Crystal; Symmetry; Theory; DOS at EF [per eV per atom]
iridium tin germanide (Ir₄Sn₃Ge); Pm, no. 6; r2SCAN; 0.36
intermetallic ScRh₄CuIn₂; P4/mmm, no. 123; r2SCAN; 0.40
Cu2InTeS2; Cc; r2SCAN; 0.50
copper zirconium telluride (Cu₃ZrTe₄); P-43m, no. 215; r2SCAN+rVV10; 0.74
intermetallic Sr₆In₅; Immm, no. 71; r2SCAN; 0.47
cobalt rhodium fluoride (CoRh₂F₁₁); Iba2, no. 45; r2SCAN+U+rVV10; 0.57
Ti2SnN; R3m; r2SCAN; 0.54
ThPaNi2As2; P-3m1; r2SCAN; 0.73
yttrium iron germanide (YFeGe₃); Cmcm, no. 63; r2SCAN; 0.30
manganese palladium germanide (MnPd₆Ge); P4/mmm, no. 123; r2SCAN; 0.66
Ti₂MnIr₂AgGa₂; P-4m2, no. 115; r2SCAN; 0.50
Cr4ZnGeN2; P-6m2; r2SCAN; 0.54